Calculated properties

1. tellurium trioxide (P-31c): HSE06 with spin-orbit coupling where it matters, over all directions mean electron mass 0.33 electron masses